According to r2SCAN+SOC, ordered Hf0.5Zr2.5Ru2 (No. 123) has a density of states within about 0.2 eV of the Fermi level of 0.484 states/eV per atom.
According to SOGGA, the (100) surface plane of Sr2In3 intermetallic (No. 43) (film thickness 11.3 Å) has a density of states within about 0.2 eV of the Fermi level of 0.707 states/eV per atom.
At the HSE03 level, the (10-10) surface of ScRhAs (P-62m) (5.7 Å film) shows a density of states within about 0.2 eV of the Fermi level of 0.429 states/eV per atom.
At the SG4 level, a (10-10) film of MgCu3Zn2 (about 11 Å thick, with Ag for the outermost Cu) (remark: doubtful) shows a density of states within about 0.2 eV of the Fermi level of 0.386 states/eV per atom.
According to vdW-DF3-opt1, the (11-20) surface of Ti4GaGeN2 (P-6m2) (4.5 Å film) has a density of states within about 0.2 eV of the Fermi level of 0.804 states/eV per atom.
At the HSEsol level, the (100) surface of Ba2AuSe (Pmmn) (9.1 Å film) shows a density of states within about 0.2 eV of the Fermi level of 0.502 states/eV per atom.
At the SOGGA level, Rh5Pt2 intermetallic (No. 139) shows a density of states within about 0.2 eV of the Fermi level of 1.485 states/eV per atom.
According to r2SCAN+SOC, the (010) surface plane of plutonium (Pu) (No. 70) (film thickness 9.7 Å) has a density of states within about 0.2 eV of the Fermi level of 2.312 states/eV per atom.